formula; space group; system; theory; remark; result
monoclinic Cr2Cu2SbS6; C2/m, no. 12; -; M05-2X; -; net magnetic moment μ 0.45 μ_B/atom
tetragonal Mg5Pt3; I4/mcm, no. 140; -; r2SCAN+SOC; doubtful: it includes the strain energy of another functional's geometry; ΔE_f -0.70 eV atom⁻¹
monoclinic KAgInCl6; C2, no. 5; (100) facet, 13.8 Å thick; hybrid DFT (HSE06); doubtful: the gap is so narrow that the bands may be crossed or inverted; calculated E_g (direct) 0.084 eV
trigonal NbMoSi2C4; P3m1, no. 156; Al dopant on a Mo site (Al_{Mo}), 1 out of 4; DFT (r2SCAN); -; ΔE_sub -1.46 eV
monoclinic Ca4Zn3Cu3Al2; Pm, no. 6; -; OFR2; doubtful: it includes the strain energy of another functional's geometry; mixing energy relative to Ca2Zn3Al and Ca2Cu3Al in the P63/mmc structure -1.443 meV atom⁻¹
tetragonal K2Na2SSe; P4mm, no. 99; Te dopant on a S site (Te_{S}), 1 out of 4; DFT (PBEsol); -; "calculated maximum bandgap in the neighbourhood of the Fermi energy 2.092 eV; calculated electronic gap between occupied and empty levels 2.092 eV"
monoclinic HfSn2S6; C2/m, no. 12; -; r2SCAN0; -; median energy of optical excitations 7.446 eV
ZrCoSi; Pnma; (010) surface, 3.8 Å film; PBEsol+DMFT; -; "maximum PM-phase persistent d-shell moment 0.146 μB; max. instantaneous d moment 1.416 μB; mass enhancement m*/m 1.161"
monoclinic BaCoS2O8; C2/m, no. 12; -; PBEsol+SOC; -; net magnetic moment μ 0.25 μ_B/atom
B2 YAl; -; Ta dopant on an Y site (Ta_{Y}), 1 out of 16; DFT (PBEsol); -; density of states within about 0.4 eV of the Fermi energy 0.554 states/eV per atom
La4Cs4Se3STe4; R3m; -; PET-OMAD-S (machine-learned potential); -; V/N 37.6 A^3/atom
monoclinic Nb4Pd3Pt9; Cm, no. 8; -; DFT (PBEsol); -; V/N 15.3 A^3/atom
MgZn3O4; -; (100) film, about 11 Å thick, with Cu for the outermost Zn; DFT (PBEsol); -; net magnetic moment μ 0.01 μ_B/atom
tetragonal Ti5CrRh4; P4/mmm, no. 123; (110) facet, 8.4 Å thick; DFT (r2SCAN); doubtful; "density of states within about 0.2 eV of the Fermi energy 0.745 states/eV per atom; spin polarization ratio near the Fermi energy -8.91 %; maximum local spin moment 3.358 μB"
orthorhombic V2Ru; Cmcm, no. 63; (001) facet, 8.4 Å thick; DFT (PBEsol); -; vacuum work function 4.83 eV
Rb2PuCl6; P-3m1; Bi substituting for Pu, 25% Bi; DFT (r2SCAN); doubtful: the moment doesn't fit the electron count, so bands are partly filled on this k-mesh; "total spin magnetic moment of the cell 11.17 μB; maximum local spin moment 3.937 μB"